Formula; Symmetry; System; Method; Result
silicon (Si); Fd-3m; recoil event initiated on the silicon sublattice, PKA coordinated by 4 Si, 144-atom supercell, 0 K, recoil direction [0.78 0.26 1], 25° from the direction to a bonded neighbor, impact parameter 0.9 Å with the Si atom 3.7 Å ahead, single trajectory, PKA energy 20.6 eV; r2SCAN molecular dynamics; "kinetic energy of the primary knock-on atom at 37.51 fs 3.54 eV; kinetic energy of the primary knock-on atom at 55.03 fs 0.96 eV; kinetic energy of the primary knock-on atom at 81.7 fs 0.08 eV"
Si3N4; -; recoiling N atom, β-Si3N4 structure, off the threefold axes, bonded to 3 Si, 182-atom cell at 0 K, kicked about 3° off [10-10], 74° from pointing at a bonded neighbour, on a line that passes 0.2 Å from the N atom 4.2 Å ahead, one trajectory after a recoil of 20.6 eV; r2SCAN molecular dynamics; "kinetic energy of the primary knock-on atom at 2.69 fs 19.20 eV; kinetic energy of the primary knock-on atom at 3.39 fs 18.53 eV; kinetic energy of the primary knock-on atom at 5.54 fs 16.01 eV; kinetic energy of the primary knock-on atom at 7.9 fs 12.62 eV; kinetic energy of the primary knock-on atom at 11.64 fs 7.68 eV; kinetic energy of the primary knock-on atom at 17.71 fs 4.52 eV"